Simulation summary

r2SCAN meta-GGA gives Hf3ZrO8 (space group Cmmm) (remark: doubtful) an average electron effective mass of 1.00 mₑ.
DFT (PBEsol) gives InGaAl3Sb5 (space group Cm) (+1.6% biaxial strain in the (001) plane, other dimensions held) an average electron effective mass of 0.04 mₑ.
rev-vdW-DF2 predicts that SnHf2SSe5 (space group Cm) (remark: doubtful: the gap is so narrow that the bands may be inverted) has an average electron effective mass of 0.64 mₑ.
DFT (PBEsol) gives ZrSiC₂ (space group P3m1) an average electron effective mass of 0.30 mₑ.
MGGAC predicts that SnAg₂MgS₄ (space group I222) has an average electron effective mass of 0.39 mₑ.
TASK gives Pb3HgS3Se (space group R3m) an average electron effective mass of 0.28 mₑ.
LAK predicts that CSe₂ (space group P4₂/mnm) ([110], [001] shear strain component = +0.75%) has an average electron effective mass of 1.24 mₑ.
DFT (PBEsol) predicts that MoLiRbO₄ (space group P31c) (remark: doubtful) has an average electron effective mass of 4.47 mₑ.
r2SCAN+rVV10 gives C₅FeO₅ (space group C2/c) (1 GPa) an average electron effective mass of 3.53 mₑ.
GLLB-SC predicts that ordered Hg₀.₂₅Zn₀.₇₅S (space group P3m1) has an average electron effective mass of 0.17 mₑ.
r2SCAN meta-GGA gives Sr3N2 (space group C2/m) (+3% uniaxial strain along [100]) an average electron effective mass of 0.26 mₑ.
DFT (PBEsol) predicts that AcCsSe₂ (space group P6₃/mmc) has an average electron effective mass of 0.53 mₑ.
r2SCAN+D3(BJ) predicts that SNF₃ (space group Pnma) has an average electron effective mass of 0.82 mₑ.
r2SCAN meta-GGA predicts that TaMg₂N₃ (space group C2/c) (uniaxially strained by -1.5% along [010]) has an average electron effective mass of 0.61 mₑ.
DFT-LDA gives C₂H₁₀BN (space group P2₁/c) an average electron effective mass of 1.52 mₑ.
HSE06+D3 gives C₂N₂Te (space group Cmce) (4.5 GPa) an average electron effective mass of 0.75 mₑ.
r2SCAN meta-GGA gives ZnO (space group P3m1) (uniaxially strained by +2.4% along [112̄0]) an average electron effective mass of 0.18 mₑ. As measured, unstrained ZnO (P63mc) has an electron mass of 0.25 m_e (bare mass, polaron effect removed, cyclotron resonance).
DFT-LDA predicts that AgAuZnSiS4 (space group I-4) has an average electron effective mass of 0.14 mₑ.
HLE16 predicts that Al₂Ca₂Se₅ (space group P3̄m1) has an average electron effective mass of 0.29 mₑ.
r2SCAN meta-GGA predicts that Sr₄As₂ClBr (space group Imma) has an average electron effective mass of 0.40 mₑ.
optB88-vdW gives NbAlPb₂O₆ (space group Fm3̄m) (uniaxially strained by +2.4% along [110]) (remark: doubtful) an average electron effective mass of 0.58 mₑ.
r2SCAN meta-GGA gives Nb₂BaO₆ (space group Pmma) (remark: doubtful: the result may have an error that comes from the set-up or the analysis) an average electron effective mass of 0.65 mₑ.
vdW-DF-C09 gives C₁₀H₂₂MnN₄O₁₆P₄ (space group P1̄) (remark: doubtful) an average electron effective mass of 7.19 mₑ.
r2SCAN meta-GGA gives AuS₂Cl (space group C222₁) an average electron effective mass of 0.54 mₑ.